Sn2YTl3Se6 in C2/m was studied in r2SCAN+rVV10, where its cell volume per atom equals 27.9 Å3/atom.
Pt9PdCo2 in P4/mmm was studied in r2SCAN meta-GGA, where its average net Bader charge per Co atom equals 0.79 e, its average net Bader charge per Pd atom equals 0.16 e and its average net Bader charge per Pt atom equals -0.19 e.